Crystal	Symmetry	Method	Remark	Energy of mixing from Cs2AgGaF6 and K2AgGaF6 in the Fm-3m structure [meV/atom]
CsKAgGaF$_6$	F-43m	DFT (PBE)	doubtful: the cell and its end members may not have kept one structure	5.112